Simulation summary

Calculations on Cs (single atom) / free-standing pristine 1L 1T-TiS2 with rev-vdW-DF2 on r²SCAN+rVV10 geometries (remark: not checked against measurements) yield an out-of-plane migration barrier through the layer from the landing site of 7.52 eV. Calculations on Ge–O bond cleavage in Ge(OGeH3)(OH)2-OGeH3 (a cluster model of GeO2) by H2O2 in aqueous solution with the reagent's O–O bond left intact (1 M etchant, 3 more waters treated explicitly, associative channel) with PBE0-D3(BJ)/SMD//B3LYP-D4 (remark: this method missed its lab check; a lower path may exist) yield an effective activation Gibbs energy at 25 °C (maximum rise above the lowest preceding minimum, reactants included) of 73.2 kJ mol⁻¹ and a common logarithm of the transition-state theory (TST) rate per bond per second in 1 molar etchant at 25 °C of 0.0. With transition-state theory on ωB97M-V//r²SCAN+rVV10, we obtain for HfCl4 adsorbed on a full inhibitor layer of butanoic acid (bound by nPrCOOH + OH* → C4H7O2* + H2O; 3.4 per nm²), less one molecule per cell, on amorphous SiO2 surface bearing 4.1 OH groups per nm² (surface cell area 1.45 nm², p = 10 Pa) (remark: not checked against measurements; one patch of a glass that a learned potential made; the slab has a lower form; with estimated vibrations) a log10 θ_eq of the intact molecule at 250 °C, neglecting reactions of 0.0. Calculations on the recoil ejection of SiH from the surface of Si(111), with one H on each top Si atom, then modified (added H: 1.7 per nm²) (kick along the outward normal to the group SiH as a whole, which has 3 Si-Si bonds to the surface and whose Si lies 1.50 Å below the highest atom, 1.15 nm² cell at 0 K, one trajectory after a recoil of 9.896 eV) with r²SCAN molecular dynamics yield a normal kinetic energy of SiH at 6.73 fs of 9.09 eV, a normal kinetic energy of SiH at 13.92 fs of 6.90 eV, a normal kinetic energy of SiH at 22.43 fs of 4.30 eV, a normal kinetic energy of SiH at 33.52 fs of 2.09 eV, a normal kinetic energy of SiH at 47.79 fs of 0.99 eV and a normal kinetic energy of SiH at 70.28 fs of 0.61 eV. With r²SCAN + Boltzmann transport with a constant mean free path, we obtain for trigonal Al3Pt2 (P-3m1) (after r2SCAN structural relaxation) (remark: not checked against measurements) a three-axis average of the transverse orbital MR at a field-mean free path product of 100 T nm of 0.52 %, a three-axis average of the transverse orbital MR at a field-mean free path product of 1000 T nm of 16 %, an orbital contribution to the longitudinal magnetoresistance at Bλ = 100 T nm, averaged over x, y and z of 0.21 % and an orbital contribution to the longitudinal magnetoresistance at Bλ = 1000 T nm, averaged over x, y and z of 5.4 %. Calculations on an O atom (bonded to 2 In, 1 Ga and 1 Zn at 1.85 to 2.57 Å) in a-InGaZnO4 model prepared by cooling at 270 K/ps (melt-quench model no. 6, without defects) with r2SCAN (remark: such values missed their lab check; a learned potential made the glass) yield a NQCC C_Q for ¹⁷O of 2.10 MHz and an asymmetry η_Q of the quadrupole coupling tensor of 0.83. With transition-state theory on r²SCAN+rVV10, we obtain for the reaction [C4H9O3P]H* + Ru(EtCp)2 → [C4H9O3P]Ru(EtCp)* + EtCpH (Ru(EtCp)2 = bis(ethylcyclopentadienyl)ruthenium) at a full inhibitor layer of butylphosphonic acid (bound by BuPO3H2 → PC4H10O3* + ½ H2; 5.6 per nm²) on clean (100) surface of TiN (surface cell area 1.78 nm², p = 10 Pa) (remark: not checked against measurements; from a constrained structure, not a true saddle; with estimated vibrations) a log10 of the reaction probability per impingement at T = 250 °C of -89.1. With r²SCAN+rVV10//rev-vdW-DF2, we obtain for the reaction Rh(acac)(cod)* → Rh(acac)* + cod* on Rh(111) precovered with 2.5 CH3 per nm² (1.57 nm² cell, acac: acetylacetonate, cod: 1,5-cyclooctadiene) (remark: the same calculation in rev-vdW-DF2 missed its lab check on clean surfaces' barriers; the search may have missed a lower arrangement of the layer; DFT didn't follow the whole path; the slab's lower magnetic state isn't used) an E_TS − E(gas-phase reactant) of -1.26 eV.